Crystal; Space group; System; Functional; Remark; Result
FeCo3Ni8; P-31m; (10-10) surface, 3.7 Å film; MEAM (force field); -; surface energy γ 2.01 J m⁻²
pyrite-type GeN2; No. 205; Na substitutional on Ge (NaGe), 1 in 8; HSE; -; "theoretical largest spacing between adjacent energy levels near the Fermi level 2.683 eV; theoretical gap between the highest occupied and lowest unoccupied levels 0.000 eV"
ZnMg5O6; No. 155; N substitutional on O (NO) (site 1 of 3), 1 in 24; LDA; -; "theoretical largest spacing between adjacent energy levels near the Fermi level 2.072 eV; theoretical gap between the highest occupied and lowest unoccupied levels 0.173 eV"
HgFr4As2; No. 12; -; r²SCAN; -; volume per atom 50.2 Å³/atom
VW7Mo4Pd4; I4mm; -; r²SCAN; -; energy of mixing ΔE_mix (reference states: V2MoPd and W2MoPd, both in space group P4/nmm) 4.271 meV atom⁻¹
Sr2SbSnAs; No. 2; -; r²SCAN; -; "length of lattice vector a 4.518 Å; b 7.123 Å; cell length c 11.28 Å"
Co5Se8; No. 119; neutral interstitial O atom (O_i), 26-atom cell, Co-rich; HSE; doubtful: it includes the strain energy of another functional's geometry; formation energy E_f 0.51 eV
(001)-oriented HgCdTe2 surface; No. 62; 12.0 Å film; GGA-PBEsol; -; theoretical band-gap energy 0.82 eV